{"formula": "triclinic In₂Ga₄NP₄As", "sg": "P1, no. 1", "xc": "LC-ωPBE", "mixing enthalpy with respect to R3 In₆NP₄As and R3 Ga₆NP₄As [meV atom⁻¹]": -7.139}